Calculated properties

a free-standing (100) film of 8 cation layers cut from tetragonal (P42/nmc) Hf0.5Zr0.5O2 (indexed on a 3.6 × 3.6 × 5.2 Å cell, Hf and Zr in alternate planes, with 3 HF taken up on each face per 37 Å² cell) was studied in r2SCAN+rVV10 (remark: not checked against measurements; it may have no barrier to the lower form; only metastable), where its E_surf (mean of both faces, relative to the crystal and free HF at 0 K) equals -0.81 J m⁻², its energy with respect to the bulk monoclinic (P21/c) phase and isolated HF at 0 K equals -138.5 meV per cation and its excess energy over the most stable geometry identified for the same slab equals 45 meV per cation.